DFT results

Calculations on BaSn(PO4)2 (R-3) with PBEsol yield a degree of cancellation of the positive part of the thermal expansion by negative-γ phonon modes at 300 K with the PBEsol functional of 0.0 %.